Calculated properties

crystal	case	method	remark	result
amorphous phase of In-Ga-Zn-O with 10:1:1 cation stoichiometry	O atom (bonded to 4 In; 2.90 Å from the defect) at an O vacancy (charge +2; the missing O was bonded to 4 In; nearest metals In at 2.3 Å, In at 2.5 Å, In at 2.5 Å, In at 3.1 Å and In at 3.6 Å)	LAK on r²SCAN geometries	such values missed their lab check; a learned potential made the glass	¹⁷O quadrupolar coupling constant C_Q -4.15 MHz
amorphous phase of In-Ga-Zn-O with 2:3:1 cation stoichiometry	O atom (bonded to 2 Ga and 1 Zn; 2.85 Å from the defect) at an O vacancy holding two H (charge +2; as one H on metal and a hydroxyl; the missing O was bonded to 1 In and 2 Ga; nearest metals Ga at 1.9 Å, In at 1.9 Å, Ga at 3.1 Å, Ga at 3.2 Å and Ga at 3.6 Å)	r²SCAN	such values missed their lab check; a learned potential made the glass; includes a lasting rearrangement of the glass	¹⁷O quadrupolar coupling constant C_Q 5.11 MHz; EFG tensor asymmetry 0.37
amorphous In-Ga oxide (In:Ga = 1:5)	O atom (bonded to 3 Ga at 1.83 to 2.01 Å), defect-free, quenched sample 3	LAK on r²SCAN geometries	such values missed their lab check; a learned potential made the glass	¹⁷O quadrupolar coupling constant C_Q 4.88 MHz
InGaZnO₄ with an amorphous structure	O atom (bonded to 1 In and 2 Ga; 3.24 Å from the defect) at interstitial H (charge +1; as a hydroxyl; nearest metals Ga at 2.6 Å, In at 2.7 Å, In at 2.7 Å, Ga at 3.0 Å and Zn at 3.4 Å)	HSE06 on r²SCAN geometries	such values missed their lab check; a learned potential made the glass; includes a lasting rearrangement of the glass	¹⁷O quadrupolar coupling constant C_Q 6.05 MHz
amorphous indium gallium oxide with an atomic In:Ga ratio of 2:1	O atom (bonded to 2 In and 1 Ga; 3.36 Å from the defect) at an O vacancy with one H 4.1 Å away (charge -1; as H on metal; the missing O was bonded to 1 In and 2 Ga; the metals nearest to the vacant site are In at 1.6 Å, In at 1.6 Å, In at 2.9 Å, In at 3.2 Å and Ga at 3.5 Å)	HSE06 on r²SCAN geometries	such values missed their lab check; a learned potential made the glass; metals trap two of the electrons, and in HSE06 such forms are almost never as stable as charge +1	¹⁷O quadrupolar coupling constant C_Q 5.61 MHz
amorphous indium zinc oxide with an atomic In:Zn ratio of 2:1	O atom (bonded to 4 In; 2.91 Å from the defect) at an O vacancy (charge +2; the missing O was bonded to 3 In; nearest metals In at 2.0 Å, In at 2.3 Å, Zn at 3.3 Å, In at 3.3 Å and In at 3.6 Å)	HSE06 on r²SCAN geometries	such values missed their lab check; a learned potential made the glass; the structure isn't a minimum in HSE06; includes a lasting rearrangement of the glass	¹⁷O quadrupolar coupling constant C_Q 2.46 MHz
amorphous gallium zinc oxide with an atomic Ga:Zn ratio of 2:1	O atom (bonded to 2 Ga and 1 Zn; 2.69 Å from the defect) at interstitial H (charge -1; as H on metal; nearest metals Ga at 1.6 Å, Ga at 2.0 Å, Ga at 2.5 Å, Ga at 3.1 Å and Zn at 3.4 Å)	r²SCAN	such values missed their lab check; a learned potential made the glass; usually not the lowest form at this charge	¹⁷O quadrupolar coupling constant C_Q 5.48 MHz; EFG tensor asymmetry 0.64
amorphous gallium zinc oxide with an atomic Ga:Zn ratio of 1:5	O atom (bonded to 1 Ga and 2 Zn at 1.87 to 2.00 Å), defect-free, melt-quenched sample 5	r²SCAN with semicore states	such values missed their lab check; a learned potential made the glass	¹⁷O quadrupolar coupling constant C_Q 5.05 MHz
amorphous In-Ga oxide (In:Ga = 1:2)	O atom (bonded to 2 In and 1 Ga at 1.78 to 2.13 Å), defect-free, quenched sample 3	r²SCAN with semicore states	such values missed their lab check; a learned potential made the glass	¹⁷O quadrupolar coupling constant C_Q 6.37 MHz
amorphous In2O3	O atom (bonded to 3 In at 2.07 to 2.23 Å) (the higher in coupling of 2 such), defect-free, quenched sample 6	LAK on r²SCAN geometries	such values missed their lab check; a learned potential made the glass	¹⁷O quadrupolar coupling constant C_Q 5.35 MHz
amorphous In-Ga-Zn oxide (In:Ga:Zn = 1:3:6)	O atom (bonded to 2 Ga and 1 Zn at 1.82 to 1.97 Å), defect-free, quenched sample 6	LAK on r²SCAN geometries	such values missed their lab check; a learned potential made the glass	¹⁷O quadrupolar coupling constant C_Q 3.97 MHz
amorphous In-Zn oxide (In:Zn = 1:1)	O atom (bonded to 2 In and 2 Zn; 3.82 Å from the defect) at an O vacancy with one H 2.0 Å away (charge -1; as H on metal; the missing O was bonded to 3 In and 1 Zn; the metals nearest to the vacant site are Zn at 1.5 Å, In at 2.0 Å, In at 2.3 Å, In at 2.8 Å and In at 3.0 Å)	LAK on r²SCAN geometries	such values missed their lab check; a learned potential made the glass; it may ionize in a larger cell; metals trap two of the electrons, and in HSE06 such forms are almost never as stable as charge +1	¹⁷O quadrupolar coupling constant C_Q -3.28 MHz
amorphous phase of In-Ga-Zn-O with 1:3:2 cation stoichiometry	O atom (bonded to 1 In and 2 Ga; to 1 In, 2 Ga and 1 Zn without the defect; 3.23 Å from the defect) at interstitial H (charge -1; as H on metal; nearest metals In at 1.8 Å, In at 2.3 Å, Ga at 2.4 Å, Ga at 2.7 Å and Ga at 3.1 Å)	LAK on r²SCAN geometries	such values missed their lab check; a learned potential made the glass; usually not the lowest form at this charge; includes a lasting rearrangement of the glass	¹⁷O quadrupolar coupling constant C_Q 3.95 MHz
amorphous indium zinc oxide with an atomic In:Zn ratio of 5:1	O atom (bonded to 4 In at 2.18 to 2.29 Å), defect-free, melt-quenched sample 5	r²SCAN with semicore states	such values missed their lab check; a learned potential made the glass; the sign means little, as η is near 1	¹⁷O quadrupolar coupling constant C_Q -2.09 MHz
amorphous indium gallium oxide with an atomic In:Ga ratio of 3:1	O atom (bonded to 3 In; to 4 In without the defect; 2.94 Å from the defect) at an O vacancy holding one H (charge +1; as H on metal; the missing O was bonded to 4 In; nearest metals In at 2.2 Å, In at 2.3 Å, In at 2.3 Å, In at 2.4 Å and In at 3.6 Å)	LAK on r²SCAN geometries	such values missed their lab check; a learned potential made the glass	¹⁷O quadrupolar coupling constant C_Q 4.31 MHz
amorphous gallium zinc oxide with an atomic Ga:Zn ratio of 1:1	O atom (bonded to 2 Ga and 1 Zn; 2.86 Å from the defect) at an O vacancy holding one H (charge -1; as H on metal; the missing O was bonded to 2 Ga and 1 Zn; nearest metals Ga at 1.2 Å, Ga at 1.7 Å, Zn at 2.7 Å, Ga at 3.5 Å and Zn at 3.6 Å)	HSE06 on r²SCAN geometries	such values missed their lab check; a learned potential made the glass; metals trap two of the electrons	¹⁷O quadrupolar coupling constant C_Q -4.36 MHz
amorphous In-Ga-Zn oxide (In:Ga:Zn = 2:1:1)	O atom (bonded to 4 In; 2.95 Å from the defect) at an O vacancy holding two H (charge +2; as one H on metal and a hydroxyl; the missing O was bonded to 1 In, 2 Ga and 1 Zn; nearest metals Ga at 1.7 Å, Zn at 2.0 Å, In at 2.2 Å, Ga at 2.9 Å and In at 3.8 Å)	HSE06 on r²SCAN geometries	such values missed their lab check; a learned potential made the glass	¹⁷O quadrupolar coupling constant C_Q 3.13 MHz
amorphous phase of In-Ga-Zn-O with 3:1:1 cation stoichiometry	O atom (bonded to 4 In; 3.66 Å from the defect) at interstitial H (charge +1; as a hydroxyl; nearest metals In at 2.6 Å, Ga at 2.7 Å, In at 2.7 Å, In at 2.8 Å and In at 2.8 Å)	LAK on r²SCAN geometries	such values missed their lab check; a learned potential made the glass	¹⁷O quadrupolar coupling constant C_Q 3.83 MHz
Ga₂O₃ with an amorphous structure	O atom (bonded to 3 Ga; 3.77 Å from the defect) at an O vacancy holding one H (charge -1; as H on metal; the missing O was bonded to 3 Ga; nearest metals Ga at 1.9 Å, Ga at 1.9 Å, Ga at 2.0 Å, Ga at 2.6 Å and Ga at 3.2 Å)	r²SCAN	such values missed their lab check; a learned potential made the glass; metals trap two of the electrons	¹⁷O quadrupolar coupling constant C_Q 5.01 MHz; EFG tensor asymmetry 0.20
amorphous phase of In-Ga-Zn-O with 2:1:3 cation stoichiometry	O atom (bonded to 2 In and 2 Zn; 2.90 Å from the defect) at interstitial H (charge +1; as a hydroxyl; nearest metals In at 2.5 Å, Zn at 2.6 Å, In at 2.6 Å, Zn at 2.7 Å and Zn at 2.8 Å)	r²SCAN	such values missed their lab check; a learned potential made the glass	¹⁷O quadrupolar coupling constant C_Q 2.56 MHz; EFG tensor asymmetry 0.55
amorphous gallium zinc oxide with an atomic Ga:Zn ratio of 5:1	O atom (bonded to 2 Ga and 1 Zn; 2.72 Å from the defect) at interstitial H (charge -1; as H on metal; nearest metals Ga at 1.5 Å, Zn at 2.1 Å, Ga at 2.5 Å, Ga at 2.8 Å and Ga at 2.9 Å)	r²SCAN	such values missed their lab check; a learned potential made the glass; usually not the lowest form at this charge	¹⁷O quadrupolar coupling constant C_Q 5.40 MHz; EFG tensor asymmetry 0.16
amorphous In-Ga-Zn oxide (In:Ga:Zn = 1:4:1)	O atom (bonded to 1 In and 2 Ga; 2.58 Å from the defect) at interstitial H (charge -1; as a hydroxyl; nearest metals In at 2.4 Å, Ga at 2.5 Å, Ga at 2.7 Å, In at 2.8 Å and In at 2.8 Å)	r²SCAN	such values missed their lab check; a learned potential made the glass; metals trap two of the electrons, and in HSE06 such forms are almost never as stable as charge +1; includes a lasting rearrangement of the glass	¹⁷O quadrupolar coupling constant C_Q 5.53 MHz; EFG tensor asymmetry 0.41
amorphous phase of In-Ga-Zn-O with 1:2:1 cation stoichiometry	O atom (bonded to 1 In and 2 Ga at 1.92 to 2.07 Å), defect-free, melt-quenched sample 8	LAK on r²SCAN geometries	such values missed their lab check; a learned potential made the glass	¹⁷O quadrupolar coupling constant C_Q 5.00 MHz
amorphous phase of In-Ga-Zn-O with 1:1:4 cation stoichiometry	O atom (bonded to 1 Ga and 2 Zn; to 1 Ga and 3 Zn without the defect; 2.90 Å from the defect) at an O vacancy with one H 3.6 Å away (charge -1; as H on metal; the missing O was bonded to 2 In and 2 Zn; the metals nearest to the vacant site are In at 1.8 Å, In at 2.1 Å, Zn at 2.3 Å, Zn at 2.4 Å and In at 3.5 Å)	HSE06 on r²SCAN geometries	such values missed their lab check; a learned potential made the glass; it may ionize in a larger cell; metals trap two of the electrons, and in HSE06 such forms are almost never as stable as charge +1; the sign means little, as η is near 1	¹⁷O quadrupolar coupling constant C_Q 4.35 MHz